Calculated properties

[PBEsol] tetragonal As2 Ba2 Mn3 O2 in I4̄m2, No. 119: volume = 18.1 Å³ per atom